crystal	symmetry	functional	result
Fe9HfZr2	R-3m, rhombohedral	DFT (r2SCAN)	average partial charge on hafnium by Bader partitioning 1.57 e; average partial charge on zirconium by Bader partitioning 1.37 e; average partial charge on iron by Bader partitioning -0.48 e
C6H7NO6S2	P-1, triclinic	r2SCAN+rVV10	average partial charge on carbon by Bader partitioning -0.06 e; average partial charge on hydrogen by Bader partitioning 0.34 e; average partial charge on oxygen by Bader partitioning -1.23 e; average partial charge on nitrogen by Bader partitioning -0.61 e; average partial charge on sulfur by Bader partitioning 2.96 e
CsFSe2U	P21/m, monoclinic	r2SCAN+rVV10	average partial charge on cesium by Bader partitioning 0.85 e; average partial charge on uranium by Bader partitioning 2.16 e; average partial charge on selenium by Bader partitioning -1.13 e; average partial charge on fluorine by Bader partitioning -0.75 e
Al4Ga3Zn	Pmna, orthorhombic	DFT (r2SCAN)	average partial charge on zinc by Bader partitioning -0.20 e; average partial charge on gallium by Bader partitioning -0.47 e; average partial charge on aluminum by Bader partitioning 0.40 e
Cl6SrTe	R-3, rhombohedral	r2SCAN+rVV10	average partial charge on strontium by Bader partitioning 1.65 e; average partial charge on tellurium by Bader partitioning 1.88 e; average partial charge on chlorine by Bader partitioning -0.59 e
SrCu3Sn4O12	Im-3	DFT (r2SCAN)	average partial charge on strontium by Bader partitioning 1.60 e; average partial charge on copper by Bader partitioning 1.19 e; average partial charge on tin by Bader partitioning 2.59 e; average partial charge on oxygen by Bader partitioning -1.29 e
BiEuFO2	P21/m, monoclinic	DFT (r2SCAN)	average partial charge on europium by Bader partitioning 1.85 e; average partial charge on bismuth by Bader partitioning 1.59 e; average partial charge on oxygen by Bader partitioning -1.30 e; average partial charge on fluorine by Bader partitioning -0.85 e
CaHf2N4Zn	Cmcm, orthorhombic	DFT (r2SCAN)	average partial charge on calcium by Bader partitioning 1.51 e; average partial charge on zinc by Bader partitioning 0.94 e; average partial charge on hafnium by Bader partitioning 2.39 e; average partial charge on nitrogen by Bader partitioning -1.81 e
Cl6CsMnPb	P1, triclinic	r2SCAN+U+rVV10	average partial charge on cesium by Bader partitioning 0.87 e; average partial charge on lead by Bader partitioning 1.33 e; average partial charge on manganese by Bader partitioning 1.60 e; average partial charge on chlorine by Bader partitioning -0.64 e
C8H6FNO	P21, monoclinic	r2SCAN+rVV10	average partial charge on carbon by Bader partitioning 0.29 e; average partial charge on hydrogen by Bader partitioning 0.16 e; average partial charge on oxygen by Bader partitioning -1.27 e; average partial charge on nitrogen by Bader partitioning -1.35 e; average partial charge on fluorine by Bader partitioning -0.70 e
BiCsF6K	P-31c, trigonal	DFT (r2SCAN)	average partial charge on cesium by Bader partitioning 0.95 e; average partial charge on potassium by Bader partitioning 0.91 e; average partial charge on bismuth by Bader partitioning 2.53 e; average partial charge on fluorine by Bader partitioning -0.73 e
Co10LaSc	Pmmm, orthorhombic	DFT (r2SCAN)	average partial charge on lanthanum by Bader partitioning 1.43 e; average partial charge on scandium by Bader partitioning 1.60 e; average partial charge on cobalt by Bader partitioning -0.30 e
Ce2Ni3OsSi4	P-4m2, tetragonal	DFT (r2SCAN)	average partial charge on cerium by Bader partitioning 1.53 e; average partial charge on nickel by Bader partitioning -0.69 e; average partial charge on osmium by Bader partitioning -1.69 e; average partial charge on silicon by Bader partitioning 0.18 e
ClCs2I5Pu	Cm, monoclinic	r2SCAN+U	average partial charge on cesium by Bader partitioning 0.86 e; average partial charge on plutonium by Bader partitioning 1.93 e; average partial charge on iodine by Bader partitioning -0.60 e; average partial charge on chlorine by Bader partitioning -0.68 e
La5MgSn3	P63/mcm	DFT (r2SCAN)	average partial charge on lanthanum by Bader partitioning 1.09 e; average partial charge on magnesium by Bader partitioning 0.03 e; average partial charge on tin by Bader partitioning -1.83 e
C14H16O5	P-1, triclinic	r2SCAN+rVV10	average partial charge on carbon by Bader partitioning 0.28 e; average partial charge on hydrogen by Bader partitioning 0.12 e; average partial charge on oxygen by Bader partitioning -1.19 e
Sc2Nb4Si3C3	C2/c	DFT (r2SCAN)	average partial charge on scandium by Bader partitioning 1.59 e; average partial charge on niobium by Bader partitioning 1.37 e; average partial charge on silicon by Bader partitioning -0.99 e; average partial charge on carbon by Bader partitioning -1.89 e
In4Pd	I4/mmm, tetragonal	DFT (r2SCAN)	average partial charge on palladium by Bader partitioning -0.87 e; average partial charge on indium by Bader partitioning 0.22 e
Br2I2SeTl6	C2/m, monoclinic	r2SCAN+rVV10	average partial charge on thallium by Bader partitioning 0.55 e; average partial charge on selenium by Bader partitioning -0.90 e; average partial charge on iodine by Bader partitioning -0.57 e; average partial charge on bromine by Bader partitioning -0.63 e
CsZnH3	P21/c	DFT (r2SCAN)	average partial charge on cesium by Bader partitioning 0.83 e; average partial charge on zinc by Bader partitioning 0.66 e; average partial charge on hydrogen by Bader partitioning -0.50 e
HfTeS4	C2/m	r2SCAN+rVV10	average partial charge on hafnium by Bader partitioning 2.23 e; average partial charge on tellurium by Bader partitioning 1.31 e; average partial charge on sulfur by Bader partitioning -0.88 e
YAu2	I4/mmm	DFT (r2SCAN)	average partial charge on yttrium by Bader partitioning 1.81 e; average partial charge on gold by Bader partitioning -0.91 e
KLiTe3U	Cmcm, orthorhombic	r2SCAN+rVV10	average partial charge on potassium by Bader partitioning 0.82 e; average partial charge on lithium by Bader partitioning 0.86 e; average partial charge on uranium by Bader partitioning 1.79 e; average partial charge on tellurium by Bader partitioning -1.16 e
As2BaO8Sc	C2/m, monoclinic	DFT (r2SCAN)	average partial charge on barium by Bader partitioning 1.71 e; average partial charge on scandium by Bader partitioning 2.19 e; average partial charge on arsenic by Bader partitioning 2.83 e; average partial charge on oxygen by Bader partitioning -1.20 e
MnNi2S6	C2/m, monoclinic	r2SCAN+rVV10	average partial charge on nickel by Bader partitioning 0.75 e; average partial charge on manganese by Bader partitioning 1.33 e; average partial charge on sulfur by Bader partitioning -0.47 e
LuRb6S4	P63mc, hexagonal	r2SCAN+rVV10	average partial charge on rubidium by Bader partitioning 0.72 e; average partial charge on lutetium by Bader partitioning 1.82 e; average partial charge on sulfur by Bader partitioning -1.48 e
InSiZr4	P4/mcc, tetragonal	DFT (r2SCAN)	average partial charge on zirconium by Bader partitioning 0.79 e; average partial charge on indium by Bader partitioning -1.34 e; average partial charge on silicon by Bader partitioning -1.81 e
FeMnV2	P4/mmm, tetragonal	DFT (r2SCAN)	average partial charge on vanadium by Bader partitioning 0.68 e; average partial charge on manganese by Bader partitioning -0.56 e; average partial charge on iron by Bader partitioning -0.79 e
CaPdPt2Si2	P-3m1, trigonal	DFT (r2SCAN)	average partial charge on calcium by Bader partitioning 1.47 e; average partial charge on palladium by Bader partitioning -0.15 e; average partial charge on platinum by Bader partitioning -1.63 e; average partial charge on silicon by Bader partitioning 0.97 e
HK2PZn	P21/m, monoclinic	DFT (r2SCAN)	average partial charge on potassium by Bader partitioning 0.77 e; average partial charge on zinc by Bader partitioning 0.43 e; average partial charge on phosphorus by Bader partitioning -1.39 e; average partial charge on hydrogen by Bader partitioning -0.59 e
LaNiZn4	P-6m2, hexagonal	DFT (r2SCAN)	average partial charge on lanthanum by Bader partitioning 1.37 e; average partial charge on nickel by Bader partitioning -0.52 e; average partial charge on zinc by Bader partitioning -0.21 e
Y6BSe5	C2/m	DFT (r2SCAN)	average partial charge on yttrium by Bader partitioning 1.72 e; average partial charge on boron by Bader partitioning -2.58 e; average partial charge on selenium by Bader partitioning -1.55 e